Simulation summary

## monoclinic Ag1 In1 S3 Zn1 (Cm, No. 8)
PBEsol results
atomic volume: 22.2 Å³ per atom